Computed values

DFT-PBEsol predicts that Mn2FePtNi4 (Cmmm) (remark: doubtful: it relaxed to a cell whose proportions differ from the given one's by over 8%) has a magnetization M of 1.3 μB/atom.